Simulation summary

compound; space group; theory; remark; top optical phonon [cm-1]
AcZnAsO; P4/nmm, no. 129; MACE-MPA-0 (machine-learned potential); without LO-TO splitting; 417
ScAu5; P-62m, no. 189; DFT (PBEsol); without LO-TO splitting; 206
Cu2P; Fm-3m; DFT (PBEsol); without LO-TO splitting; 292
Nb4Mo; I4/m, no. 87; DFT (PBEsol); without LO-TO splitting; 226
CsSnSb; C2/m, no. 12; PET-MAD-S 1.6 (machine-learned potential); without LO-TO splitting; 155
Au3GeSb; P-1, no. 2; MACE-MPA-0 (machine-learned potential); "doubtful; without LO-TO splitting"; 170
In4AlP2Sb3; Imm2, no. 44; DFT (PBEsol); without LO-TO splitting; 338
Sr2BiF2; I4/mmm, no. 139; PET-MAD-S 1.6 (machine-learned potential); without LO-TO splitting; 315
Tl2Cu2HfSe4; C2/m, no. 12; PET-OMAD-S (machine-learned potential); without LO-TO splitting; 196
CaZnO2; P3_121, no. 152; rigid-ion Morse (force field); without LO-TO splitting; 710
TaW4Mo; P-3m1; DFT (PBEsol); without LO-TO splitting; 249
IrCo3Te8; C2/m, no. 12; rVV10; without LO-TO splitting; 213
ordered PbS0.2Se0.8; I4/m, no. 87; PET-OMat-S (machine-learned potential); without LO-TO splitting; 157
MgAg2GeO4; I-4; r2SCAN meta-GGA; without LO-TO splitting; 770
Au3AgCu2; P4/mmm; EAM (force field); without LO-TO splitting; 193
Hf4CuGa; P4/mcc, no. 124; DFT (PBEsol); without LO-TO splitting; 257
Rb2NiH4; I4/mmm, no. 139; DFT (PBEsol); without LO-TO splitting; 1841
Y3AuAl3Ge2; P-62m, no. 189; DFT (PBEsol); without LO-TO splitting; 308
Ta4W4Mo3; C2/m, no. 12; MACE-MPA-0 (machine-learned potential); without LO-TO splitting; 229
TaW5; C2/m, no. 12; DFT (PBEsol); without LO-TO splitting; 218
MgGa2Te4; R-3m, no. 166; rVV10; without LO-TO splitting; 234
AlNbO4; C2/c; DFT (PBEsol); without LO-TO splitting; 776
MgCd2Cl6; C2/m, no. 12; SevenNet-l3i5+D3(BJ) (machine-learned potential); without LO-TO splitting; 287
YScPt; P-62m, no. 189; DFT (PBEsol); without LO-TO splitting; 268
RbHgBiBr6; P312; DFT (PBEsol); without LO-TO splitting; 152
TiIrZnGa; F-43m, no. 216; MACE-MPA-0 (machine-learned potential); without LO-TO splitting; 225
FeCo7; P-6m2, no. 187; EAM (force field); without LO-TO splitting; 317
Ga2AlAs3; P31m, no. 157; DFT (PBEsol); without LO-TO splitting; 353
RhCo4Ga5; P4/mmm, no. 123; r2SCAN meta-GGA; "doubtful; without LO-TO splitting"; 260
ordered Cd0.6Hg0.4Te; Imm2, no. 44; PET-OMat-S (machine-learned potential); without LO-TO splitting; 139
TiZrTaSe6; R3; rVV10; without LO-TO splitting; 264
La3RhAl3Sn2; P-62m; SevenNet-0 (machine-learned potential); without LO-TO splitting; 269